DFT results

Sc6CoGa5 (Cmmm) | DFT (r2SCAN) | site moments (Co) 1.78 μB
Hf3Mo8Sc (R3m) | DFT (r2SCAN) | mean Bader charge (Sc) 1.53 e | mean Bader charge (Hf) 1.37 e | mean Bader charge (Mo) -0.71 e
Ge2NiSiSr (I4mm) | DFT (r2SCAN) | colour CIELAB (L*) 76 | colour CIELAB (a*) -1 | colour CIELAB (b*) -3 | colour CIELAB (C*) 3
C8H16N6O6S2 (P-1) | r2SCAN+rVV10 | calculated least direct gap 4.45 eV
Ce4NbO10 (R-3m) | r2SCAN+U | states at the Fermi level 0.39 per eV per atom
BaZnPb (P63/mmc) | DFT (r2SCAN) | colour CIELAB (L*) 71 | colour CIELAB (a*) 11 | colour CIELAB (b*) -2 | colour CIELAB (C*) 11
Ga2ScThZn2 (P-3m1) | DFT (r2SCAN) | permittivity at 633 nm (ε1) -1.5 | permittivity at 633 nm (ε2) 24
NPtTi3 (R-3c) | DFT (r2SCAN) | plasma frequency 2.21 eV | rms Fermi velocity 2.33 ×10⁵ m/s | resistivity times mean free path 26.6 ×10⁻¹⁶ Ω m² | lowest plasma frequency 2.07 eV | highest plasma frequency 2.28 eV | resistivity times mean free path along best axis 25.8 ×10⁻¹⁶ Ω m²
Rh6RuTi (P4/mmm) | DFT (r2SCAN) | colour CIELAB (L*) 89 | colour CIELAB (a*) 0.00 | colour CIELAB (b*) 1 | colour CIELAB (C*) 1
F4SnSr (P4/mmm) | DFT (r2SCAN) | distance to the next valence band 2.90 eV
LaMg2Ag2 (I4/mmm) | DFT (r2SCAN) | resistivity times mean free path along worst axis 12.0 ×10⁻¹⁶ Ω m²
Sr3Ga3Si2 (Cmcm) | DFT (r2SCAN) | elastic constant (C11) 108 GPa | elastic constant (C12) 24.8 GPa | elastic constant (C13) 28.1 GPa | elastic constant (C22) 86.0 GPa | elastic constant (C23) 27.3 GPa | elastic constant (C33) 81.3 GPa
K2LiP (Cmcm) | hybrid DFT (HSE06) | calculated band gap 1.61 eV
Ba8NiSr6 (R-3) | DFT (r2SCAN) | states at the Fermi level per eV per atom of its element (Ba 5d) 0.81 | states at the Fermi level per eV per atom of its element (Sr 4d) 0.64 | states at the Fermi level per eV per atom of its element (Ni 3d) 0.096
Cu2IrLi2O6 (C2/m) | r2SCAN+U | energy of formation -1.20 eV/atom
Rh8Sn2Ti (Immm) | DFT (r2SCAN) | permittivity at 633 nm (ε1) -10 | permittivity at 633 nm (ε2) 33